Calculated properties

1. CuPd$_{3}$W$_{2}$ (space group Pmm2): DFT-PBEsol bulk elastic modulus 259 GPa
2. Au$_{2}$In$_{3}$Sb (space group P$\bar{4}$m2): PET-OMat-S (machine-learned potential) bulk elastic modulus 49 GPa
3. Al$_{2}$InN$_{6}$Sc$_{2}$Y (space group Cm): MACE-MPA-0 (machine-learned potential) bulk elastic modulus 180 GPa
4. Pt9Al2Sn (space group P-3m1): DFT-PBEsol bulk elastic modulus 247 GPa